Computed values

a near-interface V_Ga at Al₂O₃/In₀.₅Ga₀.₅As(110) (1.0 Å into the In₀.₅Ga₀.₅As from interface 1, the upper (110) face of In₀.₅Ga₀.₅As against Al₂O₃, site bonded to 3 As + 1 O) was studied in DFT (r2SCAN) (remark: one site in one model; one charge is only metastable; includes a wider rearrangement of the stack; the carrier is trapped on other atoms nearby; the same calculation in HSE06 missed its lab check), where its ε(-2/-3) − E_VBM, In₀.₅Ga₀.₅As equals 0.53 eV. an In vacancy near the heterointerface of In₀.₅Ga₀.₅As grown pseudomorphically on InP(001) (2.2 Å into the In₀.₅Ga₀.₅As from interface 1, site bonded to 4 As) was studied in hybrid DFT (HSE06) (remark: one site in one model; one charge is only metastable; the defect moves or rebonds away from this site; not converged with the cell's size; a broken-symmetry spin state; this method missed its lab check), where its ε(0/-1) − E_VBM, In₀.₅Ga₀.₅As equals 0.59 eV, its E_C − E_t (0/-1, In₀.₅Ga₀.₅As) equals -0.08 eV, its ε(0/-1) − E_VBM, InP equals 1.05 eV and its E_C − E_t (0/-1, InP) equals 0.27 eV.